At the r2SCAN on HSE06 geometries level, Ti on Al's site next to Zn on Al's site in wurtzite AlN (P63mc) (charge -1, spin 1/2, about Cs symmetry, nucleus: Al with 4 N at 1.86 to 1.89 Å, 3.01 Å from the atom with the most spin, mean of 2 alike) shows a quadrupole coupling eQVzz/h of ²⁷Al of -3.27 MHz and a net spin on the atom (in its Voronoi cell) of 0.005 electrons. At the DFT-HSE06 level, a pair made of a silicon-on-aluminum substitution and an oxygen monovacancy in theta-Al2O3 (C2/m, #12) (charge 0, spin 1/2, on the Al site with 4 O at a mean 1.77 Å and the O site with 3 Al at a mean 1.79 Å, about C1 symmetry, nucleus: Al with 3 O at 1.81 to 1.87 Å and 1 Si at 2.45 Å, 2.99 Å from the atom with the most spin) shows a quadrupole coupling eQVzz/h of ²⁷Al of -7.34 MHz, a field-gradient asymmetry η of 0.55, a net spin on the atom (in its Voronoi cell) of 0.228 electrons, a net s spin on the atom (in its PAW sphere) of 0.006 electrons, a net p spin on the atom (in its PAW sphere) of 0.045 electrons and a net d spin on the atom (in its PAW sphere) of 0.023 electrons.